First-principles data

perovskite SrTiO₃ with 4 Sr replaced by Ca in a supercell of 8 formula units, single SQS, (001) film under -1% biaxial strain, space group Pm, pseudocubic axes a ≤ b / DFT (LDA) (remark: not checked against measurements; the perovskite cell's tilts and polarity may come from its cation order; for one orientation of the dopants; omits the quantum motion that keeps real SrTiO3 non-polar; includes local shifts around the defects) / mean polar displacement Δ_Ti along a 0.000 Å / mean Ti polar displacement ⟨ub⟩ 0.010 Å / mean Ti polar displacement along the c axis 0.088 Å
anatase TiO₂:C (1 C_Ti per 8 f.u.), stress-free, space group P1, the ideal anatase cell's axes a ≤ b / DFT (LDA) (remark: not checked against measurements; includes local shifts around the defects) / mean polar displacement Δ_Ti along a 0.011 Å / mean Ti polar displacement ⟨ub⟩ 0.013 Å / mean Ti polar displacement along the c axis 0.029 Å
perovskite BaTiO₃ with 1 Mg and 2 Ta both substituting for Ti per 8 formula units, most favorable arrangement found, cell and ions relaxed, space group Cm (No. 8), referred to pseudo-cubic axes a ≤ b ≤ c / DFT-PBEsol (remark: not checked against measurements; includes local shifts around the defects) / mean polar displacement Δ_Ti along a 0.060 Å / mean Ti polar displacement ⟨ub⟩ 0.099 Å / mean Ti polar displacement along the c axis 0.099 Å
Y-doped anatase TiO₂ with 2 Y on the Ti sublattice and 2 H at interstitial sites per 8 f.u., most stable configuration found, fully relaxed cell, P1 symmetry, ideal anatase axes with a ≤ b / r²SCAN+rVV10 (remark: not checked against measurements; the anatase cell is partly reconstructed; includes local shifts around the defects) / mean polar displacement Δ_Ti along a 0.024 Å / mean Ti polar displacement ⟨ub⟩ 0.034 Å / mean Ti polar displacement along the c axis 0.049 Å / P_ion (formal charges) 11.5 μC cm⁻²
a (110) superlattice of rutile TiO2 and ZrO2, 1 and 1 cation planes in turn, stress-free, space group Pc, the ideal rutile cell's axes a ≤ b / DFT-PBEsol (remark: not checked against measurements; undoped rutile TiO2 comes out much too soft) / mean polar displacement Δ_Ti along a 0.134 Å / mean Ti polar displacement ⟨ub⟩ 0.134 Å / mean Ti polar displacement along the c axis 0.072 Å
a (001) superlattice of rutile TiO2 and GeO2, 3 and 3 cation planes in turn, stress-free, space group Amm2, the ideal rutile cell's axes a ≤ b / DFT (LDA) (remark: not checked against measurements; undoped rutile TiO2 comes out much too soft) / mean polar displacement Δ_Ti along a 0.081 Å / mean Ti polar displacement ⟨ub⟩ 0.081 Å / mean Ti polar displacement along the c axis 0.000 Å
RP-structured Ba₃Ti₂O₇, stress-free, space group Fmm2, the ideal Ruddlesden-Popper cell's axes a ≤ b / DFT (LDA) (remark: not checked against measurements; functionals disagree on how polar it is) / mean polar displacement Δ_Ti along a 0.039 Å / mean Ti polar displacement ⟨ub⟩ 0.039 Å / mean Ti polar displacement along the c axis 0.000 Å
rutile TiO₂ with 1 Ti replaced by La and 1 by Ta in a supercell of 16 formula units, lowest-energy configuration found, relaxed to zero stress, space group P1, parent rutile axes with a ≤ b / DFT (LDA) (remark: not checked against measurements; the rutile cell is partly reconstructed; the rutile cell can't hold a distortion that may lower it; undoped rutile TiO2 comes out much too soft; includes local shifts around the defects) / mean polar displacement Δ_Ti along a 0.077 Å / mean Ti polar displacement ⟨ub⟩ 0.042 Å / mean Ti polar displacement along the c axis 0.011 Å
anatase TiO₂:Hf (1 Hf_Ti per 8 f.u.), (001) film at +2% biaxial strain, space group P2, the ideal anatase cell's axes a ≤ b / DFT-PBEsol (remark: not checked against measurements; includes local shifts around the defects) / mean polar displacement Δ_Ti along a 0.009 Å / mean Ti polar displacement ⟨ub⟩ 0.009 Å / mean Ti polar displacement along the c axis 0.000 Å
perovskite CaTiO3 with 2 Ta for Ti and 1 Ca vacancy in 8 formula units, lowest arrangement found, stress-free, space group P1, pseudocubic axes a ≤ b ≤ c / DFT-PBEsol (remark: not checked against measurements; includes local shifts around the defects) / mean polar displacement Δ_Ti along a 0.023 Å / mean Ti polar displacement ⟨ub⟩ 0.018 Å / mean Ti polar displacement along the c axis 0.090 Å
oxygen-deficient Al-doped rutile TiO₂ (2 Ti-site Al and 1 O vacancy in 16 f.u.), film orientation: (110), biaxial strain: +1%, space group: Cm, configuration: lowest in energy found, axes: ideal rutile cell with a ≤ b / DFT (LDA) (remark: not checked against measurements; the rutile cell can't hold a distortion that may lower it; for one orientation of the dopants; undoped rutile TiO2 comes out much too soft; includes local shifts around the defects) / mean polar displacement Δ_Ti along a 0.035 Å / mean Ti polar displacement ⟨ub⟩ 0.035 Å / mean Ti polar displacement along the c axis 0.034 Å
Ruddlesden-Popper Sr3Ti2O7 with 1 La for Sr and 1 Sc for Ti in 2 formula units, lowest arrangement found, stress-free, space group P1, the ideal Ruddlesden-Popper cell's axes a ≤ b / DFT-PBEsol (remark: not checked against measurements; includes local shifts around the defects) / mean polar displacement Δ_Ti along a 0.013 Å / mean Ti polar displacement ⟨ub⟩ 0.046 Å / mean Ti polar displacement along the c axis 0.080 Å